OH-terminated α-cristobalite SiO2(101) bearing 4.9 single Si–OH groups per square nanometer, C atom (in C6H19HfN4; bonded to 3 H and C; one of 2 alike) of the adsorbed product of the step O-Hf(NEtMe)3* + N2H4 → O-Hf(NEtMe)2(NHNH2)* + HNEtMe (earlier: Hf(NEtMe)4 binds at O-H and loses NEtMe as HNEtMe), adsorbate coverage of 0.61 per nm² | HSE06 ΔSCF on r2SCAN+rVV10 geometries (remark: not checked against measurements; the product may have lower forms) | shift in C 1s binding energy from that of C bonded to 3 H and another C in tetrakis(ethylmethylamino)hafnium vapour: -0.16 eV